Simulation summary

the study of adsorption in HSE06+D4 (starting from r2SCAN's structures) run on GaTiTe [P4/nmm], (001)-oriented surface finished: Cl* adsorption energy ΔE_ads (hybrid DFT, HSE06+D4) = -0.21 eV
the study of adsorption in HSE06+D4 (starting from r2SCAN's structures) run on Fe2Mo3O12 [R-3], (01-12) surface, slab: large finished: Cl* adsorption energy ΔE_ads (hybrid DFT, HSE06+D4) = 1.92 eV, F* adsorption energy ΔE_ads (hybrid DFT, HSE06+D4) = 2.65 eV, difference in adsorption energies ΔE_ads(Cl) − ΔE_ads(F) from D4-corrected HSE06 = -0.73 eV
the study of adsorption in HSE06+D4 (starting from r2SCAN's structures) run on Ti5Ag4 [P3m1], (0001)-oriented surface (remark: on one of two sides that nearly tie) finished: Cl* adsorption energy ΔE_ads (hybrid DFT, HSE06+D4) = -0.79 eV